Calculated properties

PbTe3 (lead telluride) in P4/mmm, no. 123
functional: RPA@r2SCAN
formation energy: -0.1 eV per atom

InHBr in C2/m, no. 12
functional: DFT-HSE06
remark: doubtful: it includes the strain energy of another functional's geometry
formation energy: -0.5 eV per atom

intermetallic Ca3CuSn2 in P4/mmm, no. 123
functional: DFT-r2SCAN
formation energy: -0.5 eV per atom

BaZnSi3 (barium zinc silicide) in I-4m2, no. 119
functional: DFT-r2SCAN
formation energy: -0.2 eV per atom

Mg3BeO4 (magnesium beryllium oxide) in P63mc, no. 186
functional: DFT-r2SCAN
formation energy: -2.9 eV per atom

Pd2B in Pnnm
functional: DFT-PBEsol
formation energy: -0.3 eV per atom

Mg6HgSe3Te4 in R3m, no. 160
functional: r2SCAN-L
remark: doubtful: it includes the strain energy of another functional's geometry
formation energy: -1.0 eV per atom

Zr2V3Ir in R-3m
functional: DFT-HSE06
remark: doubtful: it includes the strain energy of another functional's geometry
formation energy: -0.5 eV per atom